Computed values

1. WNi4 (I4/m), -1.5% biaxial strain in the (110) plane: PET-OMAD-S (machine-learned potential) energy relative to the unstrained cell 5.888 meV/atom, mean in-plane stress, positive in tension -5.662 GPa
2. TiMnTe4 (P-3m1), +3% biaxial strain in the (0001) plane, other dimensions held: rev-vdW-DF2 energy relative to the unstrained cell 11.70 meV/atom, mean in-plane stress, positive in tension 2.473 GPa
3. Co7W (Fm-3m, cubic), +2% (001) biaxial strain, out-of-plane dimension fixed: EAM (force field) energy relative to the unstrained cell 10.22 meV/atom, mean in-plane stress, positive in tension 6.638 GPa
4. GeLaNi2 (Cmcm, orthorhombic), +1.6% (001) biaxial strain, out-of-plane dimension fixed: CHGNet 0.3.0 (machine-learned potential) energy relative to the unstrained cell 5.133 meV/atom, mean in-plane stress, positive in tension 2.905 GPa
5. ordered Mg0.125Cd0.5Zn0.375S (P3m1, trigonal), uniaxial [0001] strain of -0.8%: MACE-MPA-0 (machine-learned potential) energy relative to the unstrained cell 0.390 meV/atom, uniaxial stress, positive in tension -0.659 GPa
6. In2Zr2Se3S3 (Pm), +2% biaxial strain in the (001) plane: HSE06 hybrid DFT (remark: doubtful) energy relative to the unstrained cell 5.039 meV/atom
7. Ba2LaO6Ta (P21/c, monoclinic), +2.4% (010) biaxial strain, out-of-plane dimension fixed: HSE06 hybrid DFT (remark: doubtful: two programs disagree under PBEsol) energy relative to the unstrained cell 16.38 meV/atom
8. Co3Fe3MnPt (P4mm, tetragonal), -3% (001) biaxial strain, out-of-plane dimension fixed: DFT-LDA (remark: not the ground state; doubtful) energy relative to the unstrained cell 38.96 meV/atom, mean in-plane stress, positive in tension -21.23 GPa